DFT results

1. Al5Ru8Ti3 (space group I4mm), Zn incorporated on the Al sublattice (site 1 of 5), 1 in 10: r2SCAN meta-GGA density of states within about 0.4 eV of the Fermi energy 0.674 states/eV per atom
2. Bi2Sr3 (space group P-3m1), (11-20) slab, 8.4 Å film: r2SCAN meta-GGA theoretical direct band gap 0.494 eV